Simulation summary

Task: estimate the HSE06 fit to orders result for MgV2O5 in Cmcm (transition: Néel).
Answer: Curie-Weiss temperature by the fit to orders in HSE06 -25 K